tetragonal perovskite TiPbO₃, +3.6% uniaxial strain parallel to [001] by DFT (PBEsol) (remark: doubtful: it relaxed to a cell whose proportions differ from the given one's by over 8%) → energy relative to the unstrained cell 0.511 meV/atom, uniaxial stress, positive in tension 0.378 GPa
ZrHf₂Se₆ (space group #164), (0001) in-plane biaxial strain of -1.2% by PET-OMat-S+D3(BJ) (machine-learned potential) → energy relative to the unstrained cell 3.059 meV/atom, mean in-plane stress, positive in tension -1.679 GPa
Al₄As₃Sb (space group #8), under biaxial strain of +4.5% in the (010) plane, other dimensions fixed by GFN1-xTB (tight binding) → energy relative to the unstrained cell 39.14 meV/atom, mean in-plane stress, positive in tension 5.561 GPa
SnPbSr₆O₂ (space group #123), -1% uniaxial strain parallel to [100] by DFT-LDA → energy relative to the unstrained cell 0.853 meV/atom, uniaxial stress, positive in tension -1.007 GPa